Simulation summary

Calculations on a bilayer of WSSe (S-W-Se from the bottom) on WSe2 with its upper layer shifted 5/12 of the cell's long diagonal from AbA AcA stacking (sites lettered from the bottom, anions in capitals, strained to a common lattice, AbA BaB is at 1/3) with r2SCAN+rVV10 (remark: not checked against measurements) yield an energy relative to AbA BaB stacking of 10.00 meV per unit cell, an interlayer spacing between the facing atomic planes of 3.245 Å and an electrostatic potential step (vacuum above minus below) of 647.2 mV. Calculations on tetrakis(dimethylamido)hafnium adsorbed on a full inhibitor layer of butanethiol (bound by BuSH → C4H9S* + H*; 0.7 per nm²) on dehydrated a-SiO2 (1.4 free OH nm⁻², strained and exposed Si) (1.45 nm² cell) with r2SCAN+rVV10 (remark: one patch of a glass that a learned potential made; the slab has a lower form) yield a shortest distance from the molecule's Hf to the surface's O of 2.22 Å, a shortest distance from the molecule's N to the surface's Si of 1.84 Å, a height of the precursor's Hf above the undisturbed layer's top heavy atom of 1.2 Å and a net Bader charge of the adsorbed molecule of 0.04 e. With rev-vdW-DF2, we obtain for the reaction CH3NC(CH3)NCH2* → CH3NC(CH3)NCH* + H* on Ru(10-15) (remark: this method missed its lab check) an activation barrier from the adsorbed reactant of 0.74 eV and an energy of the transition state relative to the gas-phase reactant of -3.00 eV. With RPBE//r2SCAN+rVV10, we obtain for the reaction Ni* + 2 Cl* + CH3SH(g) → Ni vacancy + NiCl(SCH3)(g) + HCl(g) at a top Ni atom (originally bonded to 5 Cl) on NiCl2(10-14) (1.44 nm² cell) (remark: r2SCAN+rVV10 missed its lab check on which materials etch) an overall reaction energy per atom removed of 1.62 eV. Calculations on Mo_i in monoclinic hafnium oxide (charge -3, spin 1/2, about C1 symmetry, nucleus: Hf with 7 O at 2.06 to 2.34 Å and 1 Mo at 2.73 Å, 2.73 Å from the atom with the most spin) with HSE (remark: hardly checked against measurements for such a metal; this charge is never the stable one; the orbital term is left out, and may be large; the isotropic part lacks core polarization) yield a principal ¹⁷⁷Hf hyperfine value (smallest in size) of 32.5 MHz, a principal ¹⁷⁷Hf hyperfine value (middle in size) of 33.6 MHz and a principal ¹⁷⁷Hf hyperfine value (largest in size) of 41.6 MHz. With DD-PBE0 on HSE06 geometries, we obtain for Fe_Ga in IGZO [P2/m] (Ga and Zn ordered in rows, charge 0, spin 5/2, about Cs symmetry) a net spin on all the Fe atoms of 4.25 electrons, a net spin on all the Ga atoms of 0.01 electrons, a net spin on all the In atoms of 0.01 electrons, a net spin on all the O atoms of 0.70 electrons and a net spin on all the Zn atoms of 0.03 electrons. With r2SCAN+rVV10, we obtain for EtNH2 adsorbed on hydroxylated monoclinic ZrO2(-111), with 4.5 bridging OH per nm² (coverage 0.75 per nm², intact) a deformation energy of the surface of 0.18 eV, a deformation energy of the adsorbate of 0.02 eV, an interaction energy of the deformed adsorbate and surface of -1.56 eV and a nonlocal dispersion term of the adsorption energy of -0.30 eV. Calculations on N_i in beta-silicon nitride [P63/m] (charge 0, spin 1/2, about Cs symmetry, nucleus: N with 1 N at 1.31 Å and 2 Si at 1.70 to 1.75 Å, part of the defect, 1.31 Å from the atom with the most spin) with DD-PBE0 on HSE06 geometries yield an isotropic ¹⁴N hyperfine coupling a of 12.5 MHz, an axial ¹⁴N hyperfine coupling b (A∥ = a + 2b) of 20.9 MHz and a net spin on the atom (in its Voronoi cell) of 0.382 electrons.